Simulation summary

pristine Ru(0001), bis(ethylcyclopentadienyl)ruthenium adsorbed on a full inhibitor layer of N,N-dimethylaniline (bound by PhNMe2 → C8H10N* + ½ H2; 1.9 per nm²), less one molecule per cell,, 1.57 nm² surface unit cell, gas-phase pressure of 10 Pa by transition-state theory on optB88-vdW//r²SCAN+rVV10 (remark: not checked against measurements; with estimated vibrations) -> base-10 logarithm of the equilibrium fractional coverage of the intact adsorbate at 250 °C, without reactions -4.4